Within HSE06, InSrPbSbO6 [#216] is found to have a density of 7.661 g/cm³, a mean distance to the nearest neighbour of 2.164 Å, a lattice constant a of 8.163 Å and a mean distance from the In site to its 6 nearest neighbours of 2.117 Å. In experiments on Sr (Im-3m), the density is 2.52 g/cm³ (γ, bcc, high-temperature phase, actual measurement temperature unclear) and a = 4.84 Å (BCC, above 557 C). Sr [Im-3m] was studied in PBEsol, where its density equals 2.858 g/cm³, its mean distance to the nearest neighbour equals 4.044 Å, its lattice constant a equals 4.669 Å and its mean distance from the Sr site to its 8 nearest neighbours equals 4.044 Å. Within r²SCAN, MoHfSi2C4 [#156] is found to have a density of 6.357 g/cm³, a mean distance to the nearest neighbour of 1.946 Å, a lattice constant a of 3.222 Å, a lattice constant c of 11.00 Å and a mean distance from the Hf site to its 4 nearest neighbours of 2.116 Å. When RhAsS (pyrite-type derivative) is measured, the density is 7.22 g/cm³ (298 K, X-ray density). RhAsS [#31] was studied in r²SCAN, where its density equals 6.906 g/cm³, its mean distance to the nearest neighbour equals 2.338 Å, its lattice constant a equals 3.661 Å, its lattice constant b equals 4.741 Å, its lattice constant c equals 5.815 Å and its mean distance from the Rh site to its 6 nearest neighbours equals 2.422 Å.